Simulation summary

Calculations on tetragonal SrMg4Ag5 (P4/mmm) with DFT (PBEsol) (remark: without LO-TO splitting) yield a highest-frequency Γ mode without LO–TO splitting of 265 cm-1.
With MACE-MPA-0 (machine-learned potential), we obtain for monoclinic Cu2CaSiS3Se (Cm) an isotropic shear modulus μ (Hill approximation) of 20.13 GPa, an E_VRH of 54.29 GPa, a Poisson's ratio ν_H in the Hill approximation of 0.348, a longitudinal wave velocity of the polycrystalline aggregate of 4.829 km/s, a transverse sound velocity v_t of the polycrystalline aggregate of 2.330 km/s and a Debye temperature from elastic constants of 283.9 K.